When TiSeI in P21/m is calculated with r2SCAN+rVV10, the energy of formation is -1.2 eV/atom.
When CsZrBr3 (cesium zirconium bromide) in P-6m2 is calculated with r2SCAN+rVV10, the largest atomic moment is 0.53 μB, the magnetisation is 0.00 T and the lead of parallel spins over the best other order is -6 meV per magnetic atom.
We ran r2SCAN on NaCuFe2O4 (sodium copper iron oxide) in P21 and found that its volume is 14 Å³/atom.
When MnFeBeB in Pmn21 is calculated with r2SCAN, the largest atomic moment is 2.27 μB, the magnetisation is 1.36 T, the size of the spin polarisation at Fermi level is 7 % and the lead of parallel spins over the best other order is 124 meV per magnetic atom.
We ran PBE on the Li-Ca-Zn compound Li3Ca4Zn5 in P-6m2 and found that its density is 3.19 g/cm³, its energy above competing phases is 16 meV/atom, its cohesive energy is 1.69 eV/atom and its states at Fermi level is 0.63 per eV per atom.
We ran HSE06 on LaTh2O4N in Cm and found that its calculated least direct gap is 3.29 eV.
We ran r2SCAN+U on KAgMnO3 (potassium silver manganese oxide) in P21/m and found that its net moment is 0.0 μB/atom.
We ran r2SCAN on Li4MnO3 in I-4m2 and found that its largest atomic moment is 3.93 μB, its magnetisation is 0.00 T and its lead of parallel spins over the best other order is -178.8 meV per magnetic atom.
When Sr2BiCoO6 in P21/c is calculated with r2SCAN+U, the volume is 13 Å³/atom.
When gold trifluoride in P6122 is calculated with r2SCAN+rVV10, the volume is 15 Å³/atom.
We ran r2SCAN on LiLa2ReO6 in P21/c and found that its energy of formation is -2.9 eV/atom.
We ran r2SCAN+rVV10 on BaAu2Se2 (barium gold selenide) in Fmmm and found that its energy of formation is -0.9 eV/atom.
When ScZrGa2 in I41md is calculated with PBE, the density is 5.80 g/cm³, the energy above competing phases is 24 meV/atom, the cohesive energy is 4.49 eV/atom and the states at Fermi level is 0.96 per eV per atom.
We ran r2SCANh on RbInH2 (rubidium indium hydride) in Cmcm and found that its calculated band gap is 1.6 eV.
When SrAgP in P63/mmc is calculated with r2SCAN, the density is 5.37 g/cm³, the energy above competing phases is -56 meV/atom and the cohesive energy is 3.57 eV/atom.
We ran r2SCAN+U on Li4Mo5O10 (lithium molybdenum oxide) in P-1 (remark: the magnetic order is undecided) and found that its net moment is 0.1 μB/atom.